Computed values

Co1 Fe4 Mn4 (I4/mmm, tetragonal)
functional: r2SCAN meta-GGA
remark: doubtful: it includes the strain energy of another functional's geometry
ΔH<sub>f</sub>: 0.2 eV/atom